Relaxed structures from a DFT study of a free-standing (100) film of 6 cation layers cut from polar orthorhombic (Pca21) ZrO2; polar axis c, at +1.5% biaxial strain, bare

They can include metastable forms, forms that only their symmetry keeps from distorting, and reference structures, such as a clean host or a free molecule. Many lattices were held, and may come from another functional. Learned potentials proposed many of the starting structures, and made any amorphous part.

A film (24 O and 12 Zr atoms), relaxed in r2SCAN+rVV10:
36
Lattice="5.1382 0 0 0 5.1609 0 0 0 29.2" pbc="T T F"
O 2.719 2.325 7.02
O 0.144 4.994 7.169
Zr 1.475 3.592 7.922
Zr 4 1.084 8.068
O 0.055 2.547 8.883
O 2.637 4.926 8.896
O 2.605 2.419 9.629
O 5.01 0.142 9.853
Zr 3.721 3.855 10.572
Zr 1.208 1.366 10.748
O 0.163 2.953 11.513
O 2.599 0.034 11.682
O 2.621 2.643 12.213
O 0.167 0.423 12.5
Zr 1.289 3.931 13.176
Zr 3.755 1.365 13.417
O 4.826 3.048 14.101
O 2.392 0.089 14.382
O 2.38 2.672 14.828
O 4.83 0.474 15.138
Zr 3.743 3.945 15.803
Zr 1.285 1.363 16.051
O 0.19 3.047 16.724
O 2.635 0.089 17.01
O 2.629 2.661 17.49
O 0.186 0.449 17.76
Zr 1.263 3.952 18.451
Zr 3.748 1.356 18.675
O 4.892 2.955 19.37
O 2.432 0.072 19.592
O 2.442 2.631 20.232
O 4.922 0.304 20.4
Zr 3.786 3.947 21.143
Zr 1.273 1.314 21.262
O 5.094 2.721 22.042
O 2.487 0.028 22.18

A film (24 O and 12 Zr atoms), relaxed in r2SCAN+rVV10:
36
Lattice="5.1382 0 0 0 5.1609 0 0 0 29" pbc="T T F"
O 4.9 0.307 6.98
O 2.331 2.888 6.98
Zr 3.574 1.636 7.879
Zr 1.005 4.216 7.879
O 2.434 0.201 8.766
O 5.004 2.78 8.767
O 0.036 0.022 9.656
O 2.605 2.603 9.656
Zr 1.492 1.142 10.591
Zr 4.061 3.722 10.592
O 0.186 2.448 11.549
O 2.754 5.029 11.549
O 2.762 2.432 12.218
O 0.191 5.011 12.217
Zr 4.035 1.132 13.196
Zr 1.466 3.713 13.196
O 0.191 2.417 14.184
O 2.76 4.997 14.183
O 2.76 2.417 14.817
O 0.191 4.997 14.817
Zr 1.466 1.133 15.804
Zr 4.035 3.713 15.804
O 0.192 2.432 16.784
O 2.764 5.015 16.783
O 2.756 2.451 17.451
O 0.189 5.031 17.451
Zr 4.063 1.143 18.408
Zr 1.493 3.724 18.41
O 2.609 0.022 19.344
O 0.039 2.602 19.345
O 5.009 0.198 20.232
O 2.439 2.779 20.233
Zr 1.011 1.632 21.121
Zr 3.581 4.213 21.12
O 2.338 0.304 22.019
O 4.906 2.884 22.02
